We ran RPA@r2SCAN on HCdOF (space group Pmn2₁) and found that its formation energy is -1.6 eV per atom. We ran PBEsol on NbCoNiCu (space group Pmmm) and found that its formation energy is 0.0 eV per atom. We ran MACE-MPA-0 (machine-learned potential) on Sn₂SiSe₃S (space group Cm) (ordered Cm structure with 39% unlike-atom pairs) and found that its formation energy is -0.4 eV per atom. We ran SCAN on ordered In₀.₂Al₀.₈As₀.₈Sb₀.₂ (space group I4̄m2) and found that its formation energy is -0.4 eV per atom.